DFT results

Formula; Functional; Segregation energy per defect [eV]; Excess volume [Å]
a Σ5(310) grain boundary in Mo with C for its tight atom; DFT-r2SCAN; -2.47; 0.438
Ru (10-14) grain boundary (structure 2) with O at interstitial site 2; PET-MAD (a learned potential, grain ang: 18, relaxed ang: 13); -1.98; 0.372